Computed values

Task: estimate the HSE06 result for a W-for-Hf substitution complexed with a Ba-for-Hf substitution in monoclinic HfO2 (P2_1/c).
Answer: binding energy (positive if they attract) (Ba_Hf(-1) + W_Hf(+2) → Ba_Hf–W_Hf(+1)) 0.94 eV, binding energy (positive if they attract) (Ba_Hf(-2) + W_Hf(+2) → Ba_Hf–W_Hf(0)) 1.43 eV, binding energy (positive if they attract) (Ba_Hf(-2) + W_Hf(+1) → Ba_Hf–W_Hf(-1)) 0.80 eV and binding energy (positive if they attract) (Ba_Hf(-2) + W_Hf(0) → Ba_Hf–W_Hf(-2)) 0.22 eV